## SiAsSe [#10]
r²SCAN+rVV10 results
volumetric mass density: 3.96 g cm⁻³
crystal binding energy relative to isolated atoms: 3.77 eV/atom

## NdCoGe [P4/nmm]
r²SCAN+rVV10 results
volumetric mass density: 7.70 g cm⁻³
ΔE vs. competing phases: 31 meV per atom
Fermi-level density of states: 0.31 per eV per atom

## Zn15Ti16GeO48 [#146]
r2SCAN results
volumetric mass density: 5.17 g cm⁻³
ΔE vs. competing phases: 33 meV per atom
crystal binding energy relative to isolated atoms: 5.59 eV/atom

## AlPaBr6Cl2 [#5]
r2SCAN results
volumetric mass density: 3.70 g cm⁻³
crystal binding energy relative to isolated atoms: 3.63 eV/atom

## Ca3N26 [#2]
r2SCAN results
volumetric mass density: 1.52 g cm⁻³
ΔE vs. competing phases: 48 meV per atom
crystal binding energy relative to isolated atoms: 4.67 eV/atom
Fermi-level density of states: 0.41 per eV per atom

## Sc4TeSe2 [Cmcm]
r²SCAN+rVV10 results
volumetric mass density: 5.02 g cm⁻³
ΔE vs. competing phases: 74 meV per atom
crystal binding energy relative to isolated atoms: 4.94 eV/atom
Fermi-level density of states: 0.50 per eV per atom

## CeNiIn2 [Cmcm]
r2SCAN results
volumetric mass density: 8.09 g cm⁻³
ΔE vs. competing phases: 17 meV per atom
crystal binding energy relative to isolated atoms: 3.83 eV/atom
Fermi-level density of states: 0.71 per eV per atom

## RbSiF5 [#5]
r²SCAN+rVV10 results
volumetric mass density: 2.76 g cm⁻³
ΔE vs. competing phases: 44 meV per atom
crystal binding energy relative to isolated atoms: 4.84 eV/atom